Calculated properties

With r2SCAN meta-GGA, we obtain for Zr₄MnBi₂ (I4/mcm) a largest atom-resolved magnetic moment of 2.65 Bohr magnetons, a saturation magnetisation μ_0M_s of 0.00 T, an absolute DOS spin polarization at EF of 0.00 % and a magnetic energy difference ΔE = E_other − EFM (lowest-energy other order) of -25 meV per magnetic atom. With r2SCAN meta-GGA, we obtain for Mn₄BeAlB₄ (Immm) a mass density of 5.43 g/cm3, a cohesive energy (E_coh) of 4.84 eV/atom and a D(EF) of 0.359 per eV per atom. Calculations on LaAg₅In₂ (Pnma) with r2SCAN meta-GGA yield a mass density of 8.59 g/cm3, a formation energy ΔEcp relative to the most competing phases of 57 meV atom⁻¹, a cohesive energy (E_coh) of 3.09 eV/atom and a D(EF) of 0.40 per eV per atom. With r2SCAN meta-GGA, we obtain for InTi₄N₃ (R-3m) a K0 of 200 GPa.